DFT results

| Compound | Case | Theory | Remark | Transition level above valence band of GaAs (+1/0) [eV] |
|---|---|---|---|---|
| As-site Ga near the Al2O3/GaAs(001) interface with arsenic-terminated GaAs | 1.5 Å into the GaAs from interface 2, the lower As-terminated (001) face of GaAs against Al2O3, at a site bonded to 1 Al + 1 As + 2 Ga | TASK | one site in one model; a metastable level in HSE06; includes a wider rearrangement of the stack; not converged with the cell's size; the same calculation in HSE06 missed its lab check | 0.18 |